wurtzite CdSe (P63mc) with Cl on 2.78% of the Se sites (4.9×10²⁰ cm⁻³), periodic array of neutral dopants, at the undoped r2SCAN+rVV10 lattice, site symmetry 3m by r2SCAN (remark: not checked against measurements) -> mean nearest-neighbor distance of Cl 2.790 Å, shortest nearest-neighbor distance of Cl 2.789 Å, longest nearest-neighbor distance of Cl 2.794 Å, displacement of Cl from the lattice site 0.00 Å, mean nearest-neighbor distance of the replaced atom in the undoped host 2.642 Å